crystal  system  theory  remark  result
pristine (0001) facet of Ru  ordered monolayer of the thiol C10H5F17S (R-SH → RS* + ½ H2, R = 1H,1H,2H,2H-perfluorodecyl)  BEEF-vdW on rev-vdW-DF2 geometries  not checked against measurements; a small difference, which magnifies errors  reaction energy per added molecule (on going from 2.27 to 2.65 per nm², negative if favourable) -3.5 eV; reaction energy per added molecule (on going from 2.65 to 3.17 per nm², negative if favourable) -1.8 eV
OH-terminated amorphous SiO2 (4.1 OH nm⁻²)  inhibitor layer of 1,2-ethanedithiol (bound by ethanedithiol → C2H5S2* + H*, opening a bond of the surface), 1.45 nm² supercell  optB88-vdW//r2SCAN+rVV10  r2SCAN+rVV10 missed its lab check on layers' densities and losses; one patch of a glass that a learned potential made; sensitive to the site; the slab has a lower form; this layer may not form  reaction energy per added molecule (from 0 to 0.7 per nm²) -1.33 eV; reaction energy per added molecule (from 0.7 to 1.4 per nm²) -0.15 eV; reaction energy per added molecule (from 1.4 to 2.1 per nm²) -0.53 eV; reaction energy per added molecule (from 2.1 to 2.8 per nm²) -0.42 eV; reaction energy per added molecule (from 2.8 to 3.4 per nm²) -0.51 eV; reaction energy per added molecule (from 3.4 to 4.1 per nm²) 0.02 eV
2×1-reconstructed Si(100) with both atoms of each dimer terminated by one H apiece  inhibitor layer of acetic acid (bound by AcOH + H* → C2H3O2* + H2), 1.18 nm² supercell  HSE06-D3(BJ)//r2SCAN+rVV10  r2SCAN+rVV10 missed its lab check on layers' densities and losses; this layer may not form  reaction energy per added molecule (from 5.1 to 5.9 per nm²) -0.49 eV; reaction energy per added molecule (from 5.9 to 6.8 per nm²) -0.53 eV
TiN(100) (clean surface)  inhibitor layer of butanoic acid (bound by nPrCOOH → C4H7O2* + ½ H2), 1.78 nm² supercell  RPBE//r2SCAN+rVV10  r2SCAN+rVV10 missed its lab check on layers' densities and losses; its electronic state is in doubt  reaction energy per added molecule (from 3.9 to 4.5 per nm²) -1.58 eV; reaction energy per added molecule (from 4.5 to 5 per nm²) -0.18 eV; reaction energy per added molecule (from 5 to 5.6 per nm²) 0.37 eV; reaction energy per added molecule (from 5.6 to 6.2 per nm²) 3.08 eV